Simulation summary

Li2MgIn (Fm-3m), grain-boundary-free, perfectly rough surfaces (p = 0), orientationally averaged by r2SCAN + a Boltzmann size-effect model (remark: not checked against measurements; its bulk resistivity comes from a calculation that missed its lab check) -> thin-film resistivity at 295 K and 5 nm thickness 19.8 μΩ cm, thin-film resistivity at 295 K and 10 nm thickness 14.5 μΩ cm, thin-film resistivity at 295 K and 20 nm thickness 11.6 μΩ cm, thin-film resistivity at 295 K and 50 nm thickness 9.80 μΩ cm
F at the Ir Σ3 (111)[1-10] symmetric tilt GB (fcc), one solute per 0.77 nm² of boundary area by DFT (r2SCAN) (remark: this method missed its lab check) -> energy change on moving the solute from a substitutional site in bulk Ir to the most stable segregation site -0.30 eV
gaseous MeNO2, name: nitromethane by binary-encounter-Bethe (BEB) theory on Hartree-Fock orbitals with an ωB97M-V threshold (remark: not checked against measurements) -> σ_ion (total, electron impact, 100 eV) 6.57 Å², σ_ion (total, electron impact, 200 eV) 5.69 Å², σ_ion (total, electron impact, 500 eV) 3.57 Å², σ_ion (total, electron impact, 1000 eV) 2.22 Å²
TiN(100) (clean surface), reaction [C2H5O]* + MoOCl4 → Cl* + [C2H5O]MoOCl3 at a full inhibitor layer of ethanol (bound by EtOH → C2H5O* + ½ H2; 6.7 per nm²), less one molecule per cell,, 1.78 nm² slab cell, gas phase at 10 Pa by transition-state theory on optB88-vdW//r2SCAN+rVV10 (remark: not checked against measurements; no saddle was found; the adsorbed product is only the whole precursor, with a bridging ligand; the products lie above the transition state; with estimated vibrations) -> log10 of the net rate per site in s⁻¹ at 250 °C, for this reaction in the absence of competing ones -1.6, log10 of the net rate per site in s⁻¹ at 400 °C, for this reaction in the absence of competing ones 3.2, log10 of the net rate per site in s⁻¹ at 550 °C, for this reaction in the absence of competing ones 4.1
activated complex in the gas-phase protolytic reaction between Co(CH2CHCH2)(CO)3 and HCl that yields CoCl(CO)3 and CH3CHCH2, on the singlet potential energy surface by ωB97X-D3(BJ) -> modulus of the imaginary frequency ω‡ 765 cm⁻¹, sum of Hirshfeld charges on the atoms of the first reactant 0.05 e
Fe_6 cluster adsorbed on W(110), lowest-energy structure found, unreacted with the surface by RPBE (remark: the same calculation in r2SCAN+rVV10 missed its lab check) -> energy per atom to break the cluster up completely into isolated adatoms on the surface 0.19 eV, dissociation energy for loss of one atom as an isolated adatom 0.36 eV, excess energy per atom relative to the bulk metal 0.04 eV, mean adsorption energy per atom relative to free atoms (positive = exothermic) 4.23 eV, dissociation energy into adsorbed 4-atom and 2-atom clusters 0.37 eV, dissociation energy into adsorbed 3-atom and 3-atom clusters 0.54 eV
one N atom replacing one O atom in a-InGaZnO4 at a reduced density of 5.24 g/cm³, O site, d(O–Ga) = 1.86, 1.90 Å and d(O–Zn) = 2.03, 2.27 Å in the defect-free cell, E_F = E_CBM, chemical potentials from ½N2 and ½O2 by hybrid DFT (HSE06) (remark: a learned potential made the glass; not checked against measurements, and a related check on crystals missed; one site in one model) -> formation energy of the defect in the -1 charge state 3.33 eV
bare wurtzite ZnO(10-10), ordered monolayer of the phosphonic acid C8H19O3P (R-PO(OH)2 → RPO3H* + H*, R = octyl, H* on a surface anion), 2.98 molecules/nm², 1 per cell by rev-vdW-DF2 (remark: not checked against measurements) -> reaction energy per molecule relative to the uncoated surface and gas-phase molecules (negative = favorable) -3.78 eV, monolayer formation energy per unit area from the uncoated surface and the gas (negative if favourable) -11.3 eV/nm²
M-phase (P21/c) Hf0.5Zr0.5O2 (111) film with 2 layers of metal ions and vacuum on both sides, alternating Hf/Zr planes, optimized in-plane lattice constants, areas from the as-cut cell, no adsorbates by r2SCAN+rVV10 (remark: not checked against measurements; the film left that phase as it relaxed, and what it became depends on the search) -> eff. coordination no., cation layer 1 from the surface, avg. of both faces 6.9
(110) surface of molybdenum with a 2×1 superstructure of oxygen in threefold hollows at half-monolayer coverage, N atom (in C6H16NSi; bonded to 2 C and Si) of reacted SiH3(NiPr2) (split into C6H16NSi (on O) and H (on Mo)), areal coverage of 0.89 per square nanometer by PBEsol ΔSCF on r2SCAN+rVV10 geometries (remark: its lab check passed, but had no case like this; other products may be lower; the hole is probably overscreened in this small cell) -> E_B(N 1s) (E_F = 0, calibrated to one experimental line) 398.47 eV
PO on Ru(10-15) by rev-vdW-DF2 -> d_min(O–Ru), adsorbate O to surface Ru 2.23 Å, d_min(P–Ru), adsorbate P to surface Ru 2.38 Å, r(O–P) within the adsorbate 1.57 Å
perovskite CaTiO3:Al,Ta (1 Al_Ti + 1 Ta_Ti per 8 f.u.), most favorable arrangement found, cell and ions relaxed, space group P-1, referred to pseudo-cubic axes a ≤ b ≤ c by DFT (LDA) (remark: the same calculation in r2SCAN+rVV10 missed its lab check) -> polar soft-mode frequency ω_SM along a 97 cm⁻¹, polar soft-mode frequency ω_SM along b 97 cm⁻¹, soft-mode frequency ω_s in the c direction 91 cm⁻¹, relative contribution of the soft mode to the lattice dielectric constant along a 0.27, soft-mode fraction of the ionic dielectric tensor component ε_ion,bb 0.15, soft-mode fraction of the ionic dielectric constant along c 0.16